monoclinic HfO2 [P21/c], interstitial Rh, charge 0, spin 1/2, about C1 symmetry, nucleus: O with 3 Hf at 2.10 to 2.14 Å and 1 Rh at 2.22 Å, 2.22 Å from the atom with the most spin / hybrid DFT (HSE06) (remark: this charge is never the stable one) / isotropic hyperfine interaction with the oxygen-17 nucleus -50.6 MHz / anisotropic part b of the ¹⁷O hyperfine interaction (A∥ = a_iso + 2b) -9.41 MHz / site spin magnetisation (Voronoi-cell integration) 0.057 electrons / integrated s spin density inside the atomic PAW sphere 0.006 electrons / p-orbital spin population in the atom's PAW sphere 0.043 electrons